crystal; case; theory; remark; d_min(F_ads–Mo_surf) [angstrom]; maximum bond length r_max(F–Mo_surf) [angstrom]; perpendicular height above the outermost heavy atom of the adsorbate-free substrate [angstrom]
bare Mo(110); "F atom (bonded to 3 Mo of the surface; one of 6 alike) of reacted SF6 (split into S (on Mo) and 6 × F (on Mo)), coverage 0.89 per nm²"; r2SCAN+rVV10; other products may be lower; 2.10; 2.36; 1.5